DFT results

compound, case, method, remark, total intrinsic atomic orbital charge on the outer waters [e]
In(C9H6NO)(H2O)4²⁺ (aq), "octahedral, singlet, ligand bound by 1 phenolic O and 1 ring N; ligand, in any protonation state: 8-hydroxyquinolinate", ωB97M-V/SMD//B3LYP-D4 with 12 explicit outer waters, -, 0.60
Zn(C2H3N3)(H2O)5²⁺ (aq), "octahedral, singlet, ligand bound by 1 ring N, protonated at ring N; ligand, in any protonation state: 1,2,3-triazole", ωB97M-V/SMD//B3LYP-D4 with 12 explicit outer waters, -, 0.51
neutral complex [Sn(HPO4)(H2O)3] in water, "seesaw, singlet, ligand bound by 1 phosphoryl O, protonated at phosphoryl O; ligand, in any protonation state: phosphate", ωB97M-V/SMD//B3LYP-D4 with 12 explicit outer waters, -, 0.05
aqueous [Co(C2H3O2)(H2O)5]⁺, "octahedral, quartet, ligand bound by 1 carboxyl O; ligand, in any protonation state: acetate", ωB97M-V/SMD//B3LYP-D4 with 12 explicit outer waters, -, 0.32
aqueous [Fe(C2H3N3)(OH)(H2O)4]²⁺, "octahedral, sextet, ligand bound by 1 ring N, protonated at ring N; ligand, in any protonation state: 1,2,4-triazole", ωB97M-V/SMD//B3LYP-D4 with 12 explicit outer waters, -, 0.61
neutral complex [Ti(C6H11NO4)(OH)2] in water, "octahedral, singlet, ligand bound by 1 alcohol O, 1 alcohol OH, 1 amine N and 1 carboxyl O, protonated at coordinated alcohol O; ligand, in any protonation state: bicinate", ωB97M-V/SMD//B3LYP-D4 with 12 explicit outer waters, -, -0.08
La(H2PO4)(H2O)8²⁺ (aq), "tricapped trigonal prismatic, singlet, ligand bound by 1 phosphoryl O, protonated at phosphoryl O ×2; ligand, in any protonation state: phosphate", ωB97M-V/SMD//B3LYP-D4 with 12 explicit outer waters, -, 0.46
Hg(C2H3N3)(H2O)5²⁺ (aq), "octahedral, singlet, ligand bound by 1 ring N, protonated at ring N; ligand, in any protonation state: 1,2,4-triazole", ωB97M-V/SMD//B3LYP-D4 with 12 explicit outer waters, -, 0.43
aqueous [Fe(C4H4O6)(H2O)3], "octahedral, quintet, ligand bound by 1 alcohol OH and 2 carboxyl O, protonated at alcohol O and coordinated alcohol O; ligand, in any protonation state: L-tartrate", ωB97M-V/SMD//B3LYP-D4 with 12 explicit outer waters, -, 0.18
aqueous [Fe(C7H6N2)(OH)(H2O)4]²⁺, "octahedral, sextet, ligand bound by 1 ring N, protonated at ring N; ligand, in any protonation state: benzimidazole", ωB97M-V/SMD//B3LYP-D4 with 12 explicit outer waters, -, 0.55
aqueous [SbF5]²⁻, "square pyramidal, singlet", ωB97M-V/SMD//B3LYP-D4 with 12 explicit outer waters, -, -0.44
Ba(C2H4O7P2)(H2O)4²⁻ (aq), "capped trigonal prismatic, singlet, ligand bound by 3 phosphoryl O, protonated at alcohol O; ligand, in any protonation state: 1-hydroxyethane-1,1-diphosphonate", ωB97M-V/SMD//B3LYP-D4 with 12 explicit outer waters, -, -0.64
aqueous [Co(C6H5N3)(H2O)5]²⁺, "octahedral, quartet, ligand bound by 1 ring N, protonated at ring N; ligand, in any protonation state: benzotriazole", ωB97M-V/SMD//B3LYP-D4 with 12 explicit outer waters, -, 0.54
Ni(C2O4)2(H2O)2²⁻ (aq), "octahedral, triplet, ligand bound by 4 carboxyl O; ligand, in any protonation state: oxalate", ωB97M-V/SMD//B3LYP-D4 with 12 explicit outer waters, -, -0.38
[Ag(C3H2O4)(H2O)]⁻ anion in water, "T-shaped, singlet, ligand bound by 2 carboxyl O; ligand, in any protonation state: malonate", ωB97M-V/SMD//B3LYP-D4 with 12 explicit outer waters, -, -0.36
Sn(H3SiO4)(OH)5²⁻ (aq), "octahedral, singlet, ligand bound by 1 O, protonated at O ×3; ligand, in any protonation state: silicate", ωB97M-V/SMD//B3LYP-D4 with 12 explicit outer waters, -, -0.61
aqueous [Ba(HO2)(H2O)8]⁺ ion, "capped square antiprismatic, singlet, ligand bound by 1 O, protonated at O; ligand, in any protonation state: peroxide", ωB97M-V/SMD//B3LYP-D4 with 12 explicit outer waters, -, 0.19
[RuOF4(OH)]⁻ anion in water, "octahedral, spin multiplicity 1", ωB97M-V/SMD//B3LYP-D4 with 12 explicit outer waters, "a closed shell was kept, though an open one is lower", -0.03
aqueous [SnF(OH)3(H2O)2], "octahedral, singlet", ωB97M-V/SMD//B3LYP-D4 with 12 explicit outer waters, -, 0.10
aqueous [Ce(C2H4NO2)(OH)(H2O)5]⁺, "dodecahedral, doublet, ligand bound by 1 amine N and 1 carboxyl O; ligand, in any protonation state: glycinate", ωB97M-V/SMD//B3LYP-D4 with 12 explicit outer waters, -, 0.08
triply charged cation [Cr(NH2OH)(H2O)5]³⁺ in water, "octahedral, quartet, ligand bound by 1 O on N, protonated at amine N; ligand, in any protonation state: hydroxylamine", ωB97M-V/SMD//B3LYP-D4 with 12 explicit outer waters, -, 0.87
Ce(C3H3O4)(H2O)7²⁺ (aq), "capped square antiprismatic, doublet, ligand bound by 2 carboxyl O, protonated at carboxyl O; ligand, in any protonation state: malonate", ωB97M-V/SMD//B3LYP-D4 with 12 explicit outer waters, -, 0.53
Ni(C6H15NO3)(H2O)2²⁺ (aq), "octahedral, triplet, ligand bound by 3 alcohol OH and 1 amine N, protonated at coordinated alcohol O ×3; ligand, in any protonation state: triethanolamine", ωB97M-V/SMD//B3LYP-D4 with 12 explicit outer waters, -, 0.47
triply charged cation [Ir(NH2OH)(H2O)5]³⁺ in water, "octahedral, singlet, ligand bound by 1 amine N, protonated at O on N; ligand, in any protonation state: hydroxylamine", ωB97M-V/SMD//B3LYP-D4 with 12 explicit outer waters, -, 0.93